According to DFT (PBEsol), ordered InAl0.5Ga0.5O3 in R3, #146 has a K_0 of 179 GPa. According to MACE-MPA-0 (machine-learned potential), GaSc3In2N6 in Cm, #8 has a K_0 of 124 GPa.